Task: estimate the RPBE result for Sc2RuIn (space group P4/mmm) (remark: not checked against measurements).
Answer: A$_{FS}$ (sum of spin-up and spin-down) 17.0 Å⁻², mean Fermi velocity v$_{F}$ 6.25 ×10⁵ m/s and g(E$_{F}$), electronic density of states per atom at the Fermi level 0.356 states/(eV atom)

Task: estimate the DD-PBE0 result for an interstitial O$_{2}$ molecule in a-InZnO with In:Zn = 2:1 (void-adjacent site whose q = 0 configuration is triplet O$_{2}$ with neither O metal-bound) (remark: a learned potential made the glass; not checked against measurements, and a related check on crystals missed; one site in one model).
Answer: effective electron correlation energy (U) 0.94 eV

Q: What does harmonic transition-state theory on RPBE//rev-vdW-DF2 give for the reaction Al(CH3)3* + CuCl* → Al(CH3)3Cl* + Cu* on Cu(111) (remark: the path may rise further; a lower minimum than the products' lies just after the saddle; only an estimate, as no saddle converged)?
A: The log₁₀(k_−1/s⁻¹), reverse step, per site with θ = 1 for each reacting adsorbate, T = 300 °C is 13.1.

Task: estimate the DFT-PBEsol result for Ir_1 on clean TiC(100) (without surface reaction) (remark: the same calculation in r2SCAN+rVV10 missed its lab check).
Answer: binding energy relative to the free atom (positive = bound) 5.95 eV

Q: What does r²SCAN with HSE06 band edges + a hydrogenic model with r²SCAN's band mass give for interstitial Al in bixbyite In2O3 (space group Ia-3) (in the growth that favours it most, with chemical potentials relative to the elements of -3.66 eV for Al) (remark: a lower state may be missing; not checked against measurements)?
A: The E$_{f}$(q = +2, E$_{F}$ = E$_{VBM}$) is -2.56 eV, the E$_{f}$(q = +1, E$_{F}$ = E$_{VBM}$) is -0.06 eV and the E$_{f}$(q = 0, E$_{F}$ = E$_{VBM}$) is 2.52 eV.

Task: estimate the rev-vdW-DF2 result for AlHCl on Co(0001) (remark: this method missed its lab check).
Answer: formation energy with respect to solid Al and gas-phase HCl -2.00 eV

Task: estimate the r²SCAN ΔSCF on r²SCAN+rVV10 geometries result for a C atom (in C9H17N2O3Zr; bonded to H, O and 2 C; one of 2 alike) of the adsorbed product of the step O-Zr(C5H5)(NMe2)2* + O3 → O-Zr(NMe2)2(C5H5O3)* (earlier: ZrCp(NMe2)3 binds at O-H and loses NMe2 as HNMe2) on hydroxylated m-ZrO$_{2}$($\bar{1}$11) slab with 4.5 bridge-bonded OH per nm² of surface (adsorbed at an areal density of 0.75/nm²) (remark: its lab check passed, but had no case like this; the product may have lower forms).
Answer: BE(C 1s) relative to E$_{vac}$ of the surface prior to adsorption (single-line experimental calibration) 291.05 eV

Task: estimate the r²SCAN+rVV10 result for the etch step *RuO3 + *Cl → RuO3Cl(g) (the Ru is an adatom, and takes Cl from the terrace) on Ru(0001) at a terrace loading of 4.0 Cl/nm² (1.01 nm² slab cell) (remark: the open-shell product is less sure).
Answer: ΔZPE for the step to the separated products -0.03 eV

Q: What does PBEsol on r²SCAN geometries give for lead on a niobium site at a coherent twin boundary (CTB) on (112) in niobium metal (space group Im$\bar{3}$m) (translated along the interface relative to the ideal geometry) (remark: not checked against measurements; the reference site may not be converged)?
A: The E$_{seg}$ at the site nearest the fault plane, negative for binding is -0.040 eV.

Q: What does ωB97X-D3(BJ) give for gaseous GaMe2(iBu) (name: isobutyldimethylgallium)?
A: The zero-point vibrational energy is 5.259 eV.

Q: What does PBE0-D3(BJ) give for gaseous RuCl2(CO)3?
A: The dipole moment (magnitude) is 4.67 D, the E(HOMO) is -7.96 eV, the calculated HOMO-LUMO gap is 4.13 eV, the E$_{ZPE}$ is 75.2 kJ/mol and the S$_{m}$° (T = 298 K) is 433 J/(mol K).

Q: What does r²SCAN ΔSCF on r²SCAN+rVV10 geometries give for a C atom (bonded to 3 H and C; C-C 1.51 Å) of intact adsorbed acetylacetone (enol) on adsorbate-free Rh (111) facet (adsorbed at an areal density of 1.01/nm²) (remark: its lab check passed, but had no case like this)?
A: The C 1s BE (vs. E$_{F}$, one-point calibration to experiment) is 284.27 eV.

Q: What does DD-r²SCAN give for a pair made of a Ge monovacancy and Si-site B in zinc-blende Si$_{0.5}$Ge$_{0.5}$ (space group F$\bar{4}$3m) (ordered compound, not a random alloy, M$_{tot}$(q = 0) = 1 μB, M$_{tot}$(q = -1) = 0 μB) (remark: the same atoms are lower as another defect; the spin is unsure; a lower electronic state was found; from an extrapolated curve; such barriers missed their lab check, and real ones can be far lower)?
A: The classical activation energy for electron capture at charge 0, from the CC diagram is 2.21 eV.

Task: estimate the RPBE ΔSCF on r²SCAN+rVV10 geometries result for a surface Ru atom (bonded to 6 Al and 4 Ru, and to O of the adsorbate; 0.1 Å above the adsorbate-free surface's top heavy atom) beside intact adsorbed iPrOH on clean (110) surface of RuAl (adsorbed at an areal density of 1.00/nm²) (remark: its lab check passed, but had no case like this; its calibration, in a metal, may not carry over).
Answer: Ru 3d5/2 BE (vs. E$_{F}$, one-point calibration to experiment) 278.81 eV

Q: What does DFT-r2SCAN give for an O atom (bonded to 1 In and 2 Ga; 2.96 Å from the defect) at an O vacancy holding two H (charge +2; as one H on metal and a hydroxyl; the missing O was bonded to 1 In and 3 Ga; nearest metals Ga at 1.9 Å, Ga at 2.2 Å, Ga at 2.3 Å, In at 2.5 Å and Ga at 3.6 Å) in In-Ga-O in the amorphous phase (In:Ga at. ratio 1:5) (remark: such values missed their lab check; a learned potential made the glass)?
A: The C_Q(¹⁷O) is 5.25 MHz and the asymmetry parameter η of the electric field gradient tensor is 0.19.

Q: What does transition-state theory on ωB97M-V//r²SCAN+rVV10 give for the reaction [C5H8O2]H* + RuO4 → [C5H8O2]ORuO2(OH)* at a full inhibitor layer of pivalic acid (bound by tBuCOOH + OH* → C5H9O2* + H2O; 0.7 per nm²) on SiOCH model surface of methylated a-SiO$_{2}$ (2.8 Si-CH$_{3}$/nm², 1.4 OH/nm²) (supercell area 1.45 nm², p$_{gas}$ = 10 Pa) (remark: not checked against measurements; its electronic state is in doubt; one patch of a glass that a learned potential made; the slab may have a lower form; with estimated vibrations)?
A: The log10 of the site-normalized net reaction rate in s⁻¹ at 150 °C, with competing channels neglected is -6.5, the log10 of the site-normalized net reaction rate in s⁻¹ at 250 °C, with competing channels neglected is -5.2 and the log10 of the site-normalized net reaction rate in s⁻¹ at 350 °C, with competing channels neglected is -4.3.

Q: What does transition-state theory on ωB97M-V//r²SCAN+rVV10 give for the reaction N-H* + Hf(NMe2)4 → N-Hf(NMe2)3* + HNMe2 (Hf(NMe2)4 = tetrakis(dimethylamido)hafnium) on NH$_{2}$/OH/NH-terminated amorphous Si$_{2}$N$_{2}$O (1.7, 3.4 and 3.4 groups/nm², respectively) (supercell area 1.18 nm², p$_{gas}$ = 10 Pa) (remark: r2SCAN+rVV10 missed its lab check on sticking probabilities; crowded by its periodic images; its edge-sharing tetrahedra may be unusually reactive; one patch of a glass that a learned potential made; the adsorbed molecule has a nearly broken bond; the saddle may be that of another motion; the slab has a lower form; with estimated vibrations)?
A: The log10 of the site-normalized net reaction rate in s⁻¹ at 150 °C, with competing channels neglected is 0.9, the log10 of the site-normalized net reaction rate in s⁻¹ at 250 °C, with competing channels neglected is -1.0, the log10 of the site-normalized net reaction rate in s⁻¹ at 350 °C, with competing channels neglected is -2.3 and the log10 of the site-normalized net reaction rate in s⁻¹ at 450 °C, with competing channels neglected is -3.3.

Q: What does scalar-relativistic ωB97M-V give for a free pair of neutral boron and selenium atoms (lowest state found, referenced to the free atoms) (remark: not checked against measurements)?
A: The interatomic potential at 0.35 Å is 1017.6 eV, the interatomic potential at 0.4 Å is 727.1 eV, the interatomic potential at 0.45 Å is 522.4 eV, the interatomic potential at 0.5 Å is 381.4 eV, the interatomic potential at 0.6 Å is 215.3 eV and the interatomic potential at 0.7 Å is 130.1 eV.

Q: What does DFT-r2SCAN give for an In atom (bonded to 5 O; 2.97 Å from the defect) at interstitial H (charge +1; as a hydroxyl; nearest metals Zn at 2.4 Å, Zn at 2.5 Å, In at 2.6 Å, Ga at 2.9 Å and In at 3.0 Å) in a-InGaZnO$_{4}$ (cooling rate 3 K/ps) (remark: not checked against measurements; a learned potential made the glass; includes a lasting rearrangement of the glass; without the cell's charged background, about 0.2 eV higher per unit of positive charge; with the core hole its sign may differ)?
A: The initial-state ΔBE(In 1s) vs. the In mean in the defect-free film is 0.09 eV and the change in the atom's initial-state In 1s binding energy on introducing the defect is 0.23 eV.

Task: estimate the rev-vdW-DF2 result for the H-transfer step from adsorbed CH$_{2}$NH$_{2}$ to the Ir(111) surface, CH$_{2}$NH$_{2}$* → CH$_{2}$NH* + H* (remark: not checked against measurements).
Answer: ΔE$_{rxn}$ (species adsorbed separately) 0.15 eV

Task: estimate the r²SCAN+rVV10 result for polar Pca2₁ ZrO$_{2}$ containing Sr on 3.12% of cation sites together with compensating O-site vacancies on 1.56% of O sites (film orientation (111), 0% biaxial strain, Zr$_{31}$SrO$_{63}$ simulation cell, one quasi-random structure).
Answer: effective number of nearest neighbors of Sr 6.3, average bond length of Sr 2.443 angstrom, effective number of nearest neighbors of Zr 6.6, average bond length of Zr 2.143 angstrom, effective number of nearest neighbors of O 3.3 and average bond length of O 2.144 angstrom

Q: What does r²SCAN with half a core hole give for an O atom (of a hydroxyl; neighbours Ga at 2.05 Å (which has 5 O), Zn at 2.12 Å (5 O), In at 2.22 Å (5 O); H at 0.984 Å; 0.98 Å from the defect) at interstitial H (charge +1; as a hydroxyl; nearest metals Zn at 2.6 Å, Ga at 2.7 Å, Zn at 2.8 Å, Zn at 2.8 Å and In at 2.9 Å) in amorphous In-Ga-Zn-O (In:Ga:Zn = 5:1:6) (spectrum broadened by 1 eV, photon energies calibrated using the experimental ZnO peak) (remark: not checked against measurements; a learned potential made the glass)?
A: The O K-edge absorption cross section at the 1st of 3 peaks is 0.93 Mb, the O K-edge absorption cross section at the 2nd of 3 peaks is 1.28 Mb and the peak absorption cross section σ$_{peak}$ at the oxygen K edge (3rd peak out of 3) is 0.67 Mb.

Q: What does DFT-r2SCAN give for interstitial H near the interface of nitrided SiO2 on the polar faces of 4H-SiC (2.1 Å into the 4H-SiC from interface 2, the C face, (000-1), of 4H-SiC against nitrided SiO2, bonded to 1 C at charge +1, bonded to 1 C at charge -1) (remark: one site in one model; the same calculation in HSE06 missed its lab check)?
A: The effective electron correlation energy, U_eff, of the defect in charge state 0 is 0.48 eV.

Q: What does DFT-PBEsol give for interstitial Ag diffusion in o-hafnia (space group Pca2$_{1}$) (path: the lowest for long-range travel along one line, charge +1) (remark: a rival form or path lies close; not checked against measurements)?
A: The lowest eigenvalue of the saddle-point elastic dipole tensor relative to the orientation-averaged ground state (positive for lattice expansion) is -6.1 eV, the ΔP$_{2}$ (ΔP$_{1}$ ≤ ΔP$_{2}$ ≤ ΔP$_{3}$), principal values of the saddle-point elastic dipole minus the orientation-averaged ground-state dipole, positive = expansive is 1.2 eV and the highest principal value of the activation elastic dipole tensor (saddle point minus orientation-averaged ground state, positive for expansion) is 13.9 eV.